| compound | symmetry | functional | remark | energy of mixing from K4Sb2O5 and K4Bi2O5 in the Amm2 structure [meV/atom] |
|---|---|---|---|---|
| K₄BiSbO₅ | #38 | SCAN | doubtful: it includes the strain energy of another functional's geometry | 25.07 |